First-principles data

formula, space group, theory, remark, result, experimental value
Ta(110)/MgAl2O4(001) interface, -, r2SCAN+rVV10, this method failed a lab check: a work of adhesion's change between two substrates, work of separation 0.960 J/m^2; work of adhesion (lesser of the work of separation and twice the metal surface energy) 0.963 J/m^2; equilibrium contact angle 132 degrees, -
W(110) on BaO(001) (rock salt structure), -, r2SCAN+rVV10, this method failed a lab check: a work of adhesion's change between two substrates, work of separation 1.40 J/m^2; work of adhesion (lesser of the work of separation and twice the metal surface energy) 1.40 J/m^2; equilibrium contact angle 130 degrees, -
In0.5Ga0.5As/Al0.5Ga0.5As on AlAs(001), -, HSE06 + spin-orbit coupling, -, barrier height for electrons going from the first layer to the second layer 0.722 eV; barrier height for holes going from the first layer to the second layer 0.456 eV; theoretical band gap of the first layer 0.767 eV; theoretical band gap of the second layer 1.94 eV, -
LiBr(100)/Ba2NF(10-14), -, r2SCAN+rVV10, -, work of separation 0.694 J/m^2; shortest distance across the interface 1.93 Å; interfacial dipole energy 1.94 eV, -
TiSi2(001) (Fddd)/Ag2BaGeS4(110), -, r2SCAN+rVV10, this method failed a lab check: work of separation, work of separation 1.25 J/m^2, -
LuTi deposited on a-HfO2, -, r²SCAN, a learned potential made the glass, "Φm,vac (separated metal slab) 3.12 eV; unrelaxed work of adhesion 4.28 J/m^2", -
orthorhombic perovskite strontium hafnate, Pnma, r²SCAN, -, theoretical density 7.64 g/cm³; decomposition energy (negative if stable) -49 meV/atom; cohesive energy 6.99 eV per atom, density = 7.6 g/cm³ (orthorhombic perovskite)
dihafnium silicide, P6222, r²SCAN, -, shear elastic modulus 106 GPa; elastic modulus (E) 256 GPa, -
"Fm-3m SrF2(111) on F-43m CdS(111)A, fit 2", -, r2SCAN+rVV10, -, work of separation 0.701 J/m^2; shortest distance across the interface 2.33 Å; interfacial dipole energy -0.221 eV, -
F-43m ZnSe(110) on Pnma SrZrO3(001), -, r2SCAN+rVV10, -, work of separation 1.11 J/m^2; shortest distance across the interface 1.95 Å; interfacial dipole energy 1.77 eV, -
AlGaN2(100) [wurtzite (11-20)] contacted by NdCd(110), -, r2SCAN+rVV10 with HSE06 band edges, this method failed a lab check: a barrier's change between two metals on one substrate; 4f levels left out, n-type SBH 2.01 eV; p-type SBH 2.38 eV, -
I-42d CuAlS2(101) on Pmc21 AlInN2(100) [wurtzite (11-20)], -, r2SCAN+rVV10, -, work of separation 1.42 J/m^2; shortest distance across the interface 1.83 Å; interfacial dipole energy 0.756 eV, -
VWB3, Cmcm, r²SCAN, -, net spin moment 0.00 μB per atom, -
InN(11-20)/BaZnO2(01-12) interface, -, r2SCAN+rVV10 with HSE06 band edges, -, barrier height for holes going from the film to the substrate 0.450 eV; barrier height for electrons going from the substrate to the film -2.85 eV, -
ML MoTe2 in contact with AuIn2(111), -, r2SCAN+rVV10, -, rigid work of separation 0.469 J/m^2; interfacial separation d_int 2.97 Å; work function Φ of the contact 4.21 eV; vacuum level shift on adding the 2D layer 0.0250 eV, -
Mo3B2(100)/Li2Te(110), -, r2SCAN+rVV10, -, shortest distance across the interface 2.22 Å; interfacial dipole energy 1.03 eV, -